Computed values

When the aqueous reaction H3PO4 + [BF2(OH)(OSiH3)]⁻ → [P(O)(OH)2(OBF2(OH))]⁻ + SiH3(OH) (1 molar in pure water, molecules treated as undissociated, explicit solvent omitted) is calculated with r²SCAN-D4/SMD//B3LYP-D4 (remark: checked against only a few measurements), the ΔrG(25 °C) is -23.2 kJ/mol.
When La-doped layered hexagonal GaN (16.7% of cation sites, layers held flat) (epitaxial constraint: wurtzite-phase (0001), biaxial strain -1%, single quasirandom configuration, Ga40La8N48) is calculated with r2SCAN (remark: not checked against measurements), the lattice parameter a is 3.289 angstrom and the lattice constant c is 5.793 angstrom.
When Cr_Si in zinc-blende SiGe (ordered alloy, total magnetic moment 2 μB for q = 0 and 3 μB for q = -1) is calculated with DD-r²SCAN + one-dimensional multiphonon theory with HSE06 coupling (remark: may be a broken-symmetry spin state; from an extrapolated curve; other routes probably dominate; such values missed their lab check badly, and real capture can be far faster), the electron-capture cross section of the 0 charge state at room temperature, direct multiphonon process is 1.1e-18 cm² and the hole-capture cross section of the -1 charge state at room temperature, direct multiphonon process is 3.4e-23 cm².
We ran r²SCAN + Landauer transport on interstitially dissolved carbon at the asymmetric 86° boundary between (8 -9 1 5) and (4 -3 -1 -15) facing planes in hcp ruthenium (site no. 53 of 84 in order of increasing energy from a machine-learning potential, 0.97 solutes per nm²) (remark: this method missed its lab check on pure metals' clean boundaries) and found that its ΔγGB (specific resistance change from the clean GB) is 0.017 fΩ m², its Sharvin-corrected specific resistance is 0.831 fΩ m², its mean electron reflection probability for incidence from the (8 -9 1 5) grain is 54.8 %, its mean electron reflection probability for incidence from the (4 -3 -1 -15) grain is 60.6 % and its areal Landauer conductance is 0.6940 ×10¹⁵ S/m².